Formula & Symmetry & Case & Functional & Remark & Result \\
\hline
LiNbO$_3$ & R3c & LiNbO$_3$-type crystal, [0001] tensile test, cell otherwise free to relax & GGA-PBEsol & - & true tensile stress (at 1% tensile strain) 1.98 GPa; true tensile stress (at 2.5% tensile strain) 4.87 GPa; true tensile stress (at 5% tensile strain) 9.50 GPa; true tensile stress (at 7.5% tensile strain) 13.8 GPa; true tensile stress (at 10% tensile strain) 17.6 GPa \\
P21/c monoclinic phase of ZrO$_2$ with Be dopants at 3.12% of cation sites and charge-neutralizing O vacancies at 1.56% of sites & - & unstressed, disorder represented by a single Zr$_{31}$BeO$_{63}$ quasirandom cell & r²SCAN+rVV10 & not checked against measurements & shortest edge of the pseudocubic cell 5.125 Å; middle edge of the pseudocubic cell 5.217 Å; longest edge of the pseudocubic cell 5.307 Å \\
dissociation of adsorbed BF$_2$ into adsorbed BF and F on Rh(111) & - & - & rev-vdW-DF2 & - & F-B distance in the transition state (breaking bond) 2.23 Å; magnitude of the transition state's imaginary frequency (rigid slab) 244 cm-1; net Bader charge on the adsorbate in the transition state -0.27 e; zero-point correction to the forward barrier -0.06 eV \\
OH-terminated m-HfO$_2$(-111) (terminal OH: 2.3 nm⁻², bridging OH: 2.3 nm⁻²) & - & C atom (bonded to O and Ru; one of 3 alike) of intact adsorbed tricarbonyl(1,3-cyclohexadiene)ruthenium, coverage = 0.76/nm2 & r²SCAN ΔSCF on r²SCAN+rVV10 geometries & not checked against measurements & initial-state part of the C 1s shift (relative to C bonded to O and Ru in gaseous Ru(chd)(CO)3) 1.00 eV \\
aqueous equilibrium [BaCl(H2O)7]⁺ + H2O ⇌ [BaCl(OH)(H2O)7] + H⁺ & - & - & PBE0-D3(BJ)/SMD//B3LYP-D4 with no outer waters and a literature proton hydration energy & the same calculation in ωB97M-V/SMD missed its lab check; the method's mean absolute error on like measurements is 4.1 log units & pKa at 25 °C 17.8 \\
third transition state for H$_3$PO$_4$-assisted hydrolysis of the Si–N bond in the silicon nitride cluster model Si(NHSiH$_3$)F$_2$-NHSiH$_3$ in aqueous solution & - & 3 further explicit waters, etchant at 1 mol/L, associative path; at this point: H transfer & B3LYP-D4/C-PCM & - & Si-N distance (bond to the leaving group) 1.797 Å; magnitude of the imaginary frequency 909 cm-1 \\
amorphous indium gallium zinc oxide with an atomic ratio of In:Ga:Zn = 4:1:1 & - & In atom (bonded to 5 O; 3.37 Å from the defect) at interstitial H (charge -1; as H on metal; nearest metals In at 1.8 Å, In at 2.0 Å, In at 2.9 Å, In at 3.0 Å and Ga at 3.0 Å) & HSE06 on r²SCAN geometries & such values missed their lab check, which had only other elements; a learned potential made the glass; usually not the lowest form at this charge & quadrupole coupling C_Q of ¹¹⁵In -132 MHz \\
a-SiO$_2$ (4.1 OH/nm²) & - & etch step (*O)3SiF + HF(g) + iPrOH(g) → (*O)2SiF2 + *OH + CH3(CH(CH3)(OH))(g) (HF breaking the Si-O back bond, with iPrOH as the proton's relay), at the Si atom initially bonded to one F (1.58 Å) and three O (1.60, 1.61, 1.63 Å), 1.61 Å bond cleaved, 1.45 nm² surface cell & RPBE//r²SCAN+rVV10 & r2SCAN+rVV10 missed its lab check on barriers; one patch of a glass that a learned potential made; one site of one small amorphous model; the reference surface relaxed to a lower form; the surface is metastable, as it has a lower form & activation barrier (from the adsorbed state) 0.96 eV; transition-state energy (relative to the separated reactants) 0.75 eV; reverse barrier (from the adsorbed products) 2.23 eV \\
Al(acac)Cl2* → AlCl2* + acac* on the Al/Sc-terminated Al3Sc(111) surface & - & acac: acetylacetonate & r²SCAN+rVV10//rev-vdW-DF2 & the same calculation in rev-vdW-DF2 missed its lab check & activation barrier from the adsorbed reactant 0.78 eV; energy of the transition state relative to the gas-phase reactant -1.14 eV \\
Heusler ScAg$_2$In & - & relaxed using the r2SCAN functional & r²SCAN & - & mean Fermi velocity 6.81 ×10⁵ m/s \\
ZrO$_2$ & Pca2$_1$ & interstitial Ar & HSE & the carriers may be the host's own; a lower state may be missing; a charge may not be stable; this method missed its lab check on levels & emission width at 300 K (hole capture at charge -1) 0.66 eV \\
reaction TiCpNCl3* → TiCpNCl2* + Cl* on N/Ti-terminated TiN(100) & - & - & RPBE//rev-vdW-DF2 & - & activation barrier from the adsorbed reactant 0.25 eV \\